DFT results

surface reaction HCHO_ads → HCO_ads + H_ads on single-crystal Co(0001) by r2SCAN+rVV10//rev-vdW-DF2 (remark: not checked against measurements) → reaction energy (each species adsorbed separately) -0.18 eV
hydroxylated α-Al2O3 substrate, (0001) face, bridging OH site density 15.3 nm⁻², reaction O-H* + O-SiMe2(NMe2)* → (O)2SiMe2* + HNMe2 (later ligand exchange; following O-H* + SiMe2(NMe2)2 → O-SiMe2(NMe2)* + HNMe2; the grafted Si is bonded to one O of the surface), lateral cell area of 1.37 nm² by rev-vdW-DF2//r2SCAN+rVV10 (remark: not checked against measurements) → reaction energy (to the separated products) 0.47 eV, reaction energy (to the adsorbed products, before desorption) 0.08 eV, desorption energy of the gaseous product 0.39 eV
clean Mo(110) surface, reaction MoO2Cl2 → MoO2Cl* + Cl* at a full inhibitor layer of phenol (bound by phenol → C6H5O* + ½ H2; 2.6 per nm²), slab cell with a surface area of 1.54 nm² by rev-vdW-DF2//r2SCAN+rVV10 (remark: not checked against measurements) → reaction energy (from the separated reactants to the adsorbed products) -0.15 eV
NH3(ads) → NH2(ads) + H(ads) on tetragonal MoSi2(110) (Mo/Si termination) by RPBE//rev-vdW-DF2 (remark: not checked against measurements) → reaction energy (each species adsorbed separately) 0.26 eV
the reaction Me-amd* + H2O* → HMe-amd* + OH* on Ru(0001), HMe-amd: N,N'-dimethylacetamidine, Me-amd: N,N'-dimethylacetamidinate by r2SCAN+rVV10//rev-vdW-DF2 (remark: not checked against measurements) → reaction energy (each species adsorbed separately) -0.22 eV
CH3OH* ⟶ CH3O* + H* at the Al-terminated (110) facet of γ-phase TiAl by rev-vdW-DF2 (remark: not checked against measurements) → reaction energy (each species adsorbed separately) -1.24 eV
H-terminated Si0.5Ge0.5(100)-(2×1) surface with one H per dimer atom, etch step (*Ge)2(*GeH)SiH + F2(g) → (*Ge)2SiHF + *GeHF (F2 breaking the Si-Ge dimer bond), initial bond lengths at one Si site: Si–H 1.49 Å, Si–Ge 2.38, 2.39, 2.44 Å, cell area 1.22 nm² by r2SCAN+rVV10 (remark: not checked against measurements; one random arrangement of the alloy) → reaction energy (from the separated reactants to the product) -7.08 eV, reaction energy (from the separated reactants to the product, at the best site found) -7.23 eV
OH-terminated amorphous SiO2 (4.1 OH nm⁻²), reaction O-H* + Ru(tmm)(CO)3 → O-Ru(CO)3(tmm·H)* (Ru(tmm)(CO)3 = tricarbonyl(trimethylenemethane)ruthenium) at a full inhibitor layer of 1,2,4-triazole (bound by triazole + OH* → C2H2N3* + H2O; 3.4 per nm²), slab cell with a surface area of 1.45 nm² by optB88-vdW//r2SCAN+rVV10 (remark: not checked against measurements; one patch of a glass that a learned potential made; the slab has a lower form) → reaction energy (from the separated reactants to the adsorbed products) 1.40 eV
surface step CH3NC(CH3)N* + O* → CH3C(N)NCH2* + OH* on the (111) face of copper by optB88-vdW//rev-vdW-DF2 (remark: not checked against measurements) → reaction energy (each species adsorbed separately) 0.24 eV
surface step C2H4* + O* → CH2CH* + OH* on the (111) face of platinum by rev-vdW-DF2 (remark: not checked against measurements) → reaction energy (each species adsorbed separately) 0.07 eV
N2* → 2 N* on O-precovered Rh(111) (9.9 O/nm²), lateral cell area: 1.01 nm² by r2SCAN+rVV10//rev-vdW-DF2 (remark: not checked against measurements; the layer rearranges into a higher form than its reference, and a lower one may exist; the search may have missed a lower arrangement of the layer; the slab's lower magnetic state isn't used) → reaction energy (each species adsorbed separately) 2.22 eV
reaction Co(acac)* + H* → Co* + Hacac* on Al/Co-terminated CoAl(110), Hacac: acetylacetone (enol), acac: acetylacetonate by rev-vdW-DF2 (remark: this method puts whole depositions too far uphill; the program warned about an electronic state) → reaction energy (each species adsorbed separately) 1.03 eV
amorphous HfO2 with 6.7 OH per nm², reaction Hf(NEtMe)4 → HfC12H32N4(H)* (in which the surface's O-H bond parts, with what it took from the surface in brackets; Hf(NEtMe)4 = tetrakis(ethylmethylamido)hafnium) at a full inhibitor layer of (dimethylamino)trimethylsilane (bound by SiMe3(NMe2) + H* → SiC3H9* + C2H7N; 2.5 per nm²), less one molecule per cell,, 1.19 nm² cell by HSE06-D3(BJ)//r2SCAN+rVV10 (remark: not checked against measurements; a product has no bond to the surface, and might desorb; one patch of a glass that a learned potential made) → reaction energy (from the separated reactants to the adsorbed products) -1.16 eV
reaction AlH2(Cp)* → AlH2* + (Cp)* on Al/Rh-terminated RhAl(110) by r2SCAN+rVV10//rev-vdW-DF2 (remark: this method puts whole depositions too far uphill) → reaction energy (each species adsorbed separately) 0.22 eV
CH2C(O)CC(CH)O* → CH2C(O)CCO* + CH* on Ir(211) by rev-vdW-DF2 (remark: not checked against measurements) → reaction energy (each species adsorbed separately) -0.09 eV
NH2/NH-terminated amorphous Si3N4 (4.3 NH2/nm², 4.3 NH/nm²), reaction N-H* + Hf(MeCp)2Me(OMe) → N-Hf(MeCp)2Me* + MeOH (Hf(MeCp)2Me(OMe) = methoxo(methyl)bis(methylcyclopentadienyl)hafnium), slab cell with a surface area of 1.16 nm² by optB88-vdW//r2SCAN+rVV10 (remark: not checked against measurements; its edge-sharing tetrahedra may be unusually reactive; one patch of a glass that a learned potential made; the slab has a lower form) → reaction energy (from the separated reactants to the adsorbed products) -0.61 eV, reaction energy (from the separated reactants to the separated products) -0.28 eV, desorption energy of the gaseous product 0.33 eV
clean MgO(100) surface, etch step *OH + *OH → *O + H2O(g) (H2O forming from OH and a neighbouring OH; once the site has reacted with 2 HBr), 1.41 nm² slab model by rev-vdW-DF2//r2SCAN+rVV10 (remark: not checked against measurements; the initial surface may have a lower form) → reaction energy (to the separated products) 1.79 eV, reaction energy (to the adsorbed products, before desorption) 0.68 eV
dissociation of SiIOCH(CH2N(CH3)2)(CH3)* into SiOCH(CH2N(CH3)2)(CH3)* and I* on Ni/Si-terminated NiSi(111) by r2SCAN+rVV10//rev-vdW-DF2 (remark: not checked against measurements) → reaction energy (each species adsorbed separately) -1.30 eV
dissociation of adsorbed SiCl into adsorbed Cl and adsorbed Si on the Si-terminated TaSi2(10-12) surface by r2SCAN+rVV10//rev-vdW-DF2 (remark: not checked against measurements) → reaction energy (each species adsorbed separately) -0.12 eV
elementary step CH3CH(CH3)O* + * → CH3CHCH3* + O* on C54-TiSi2(111) with Si termination by rev-vdW-DF2 (remark: not checked against measurements) → reaction energy (each species adsorbed separately) -0.67 eV
clean W(110) surface, reaction HfCl4 → HfCl3* + Cl* at a full inhibitor layer of 2,2,6,6-tetramethyl-3,5-heptanedione (enol) (bound by Hthd → C11H19O2* + ½ H2; 1.3 per nm²), slab cell with a surface area of 1.48 nm² by rev-vdW-DF2//r2SCAN+rVV10 (remark: not checked against measurements) → reaction energy (from the separated reactants to the adsorbed products) -1.12 eV
TiN(111), with a full layer of NH in the places of the next N, reaction N-H* + N-TiCl3* → (N)2TiCl2* + HCl (later ligand exchange; following N-H* + TiCl4 → N-TiCl3* + HCl; the grafted Ti is bonded to one N and two NH of the surface), 0.93 nm² cell by rev-vdW-DF2//r2SCAN+rVV10 (remark: not checked against measurements) → reaction energy (to the separated products) 0.85 eV, reaction energy (to the adsorbed products, before desorption) 0.54 eV, desorption energy of the gaseous product 0.31 eV
reaction Al(dmap)Cl* → AlCl* + dmap* on Al/Ni-terminated NiAl(110), dmap: 1-dimethylamino-2-propoxide by r2SCAN+rVV10//rev-vdW-DF2 (remark: this method puts whole depositions too far uphill) → reaction energy (each species adsorbed separately) 1.08 eV
cyclo[CH2CH2CHCHCH]* → CpH* + H* on Ni(111) by optB88-vdW//rev-vdW-DF2 (remark: not checked against measurements) → reaction energy (each species adsorbed separately) -0.23 eV